Computed values

hybrid DFT (HSE06) run on TaCu2LiSe3S (No. 8) finished: heat of formation = -0.86 eV atom⁻¹
PET-OMat-S (machine-learned potential) run on Ca4Au3Bi intermetallic (No. 166) finished: heat of formation = -0.80 eV atom⁻¹
rVV10 run on tantalum molybdenum selenide (TaMo3Se8) (No. 6), 2D sheet, 1 layer finished: heat of formation = -0.52 eV atom⁻¹
DFT-PBEsol run on Sn5GeS6, 2D sheet finished: heat of formation = -0.37 eV atom⁻¹
hybrid DFT (HSE06) run on yttrium scandium aluminum nitride (YSc3Al4N8) (No. 8) finished: heat of formation = -1.51 eV atom⁻¹
SG4 run on Sn3Ge3Se4Te2 (No. 8) (remark: doubtful: it includes the strain energy of another functional's geometry) finished: heat of formation = -0.29 eV atom⁻¹
DFT (r2SCAN) run on Pd6CuAs (I4/mmm) finished: heat of formation = -0.19 eV atom⁻¹
optPBE-vdW run on palladium thallium fluoride (PdTl2F6) (No. 225) (remark: doubtful: it includes the strain energy of another functional's geometry) finished: heat of formation = -1.76 eV atom⁻¹